First-principles data

| Formula | Case | Functional | Remark | net p-electron spin within the atom's projector augmented-wave sphere [electrons] |
|---|---|---|---|---|
| α-quartz silicon(IV) oxide | P-for-Si substitution paired with H in an interstitial position, charge -1, spin 1/2, about C1 symmetry, nucleus: O with 1 Si at 1.59 Å and 1 P at 1.77 Å, 1.77 Å from the atom with the most spin | HSE06 | this charge is never the stable one | 0.066 |
| baddeleyite-type hafnium(IV) oxide | Sn-for-Hf substitution paired with an O vacancy, charge +1, spin 1/2, on the O site with 3 Hf at a mean 2.08 Å, about C1 symmetry, nucleus: O with 3 Hf at 2.14 to 2.21 Å and 1 Sn at 2.18 Å, 2.18 Å from the atom with the most spin | HSE06 | this charge is never the stable one | 0.069 |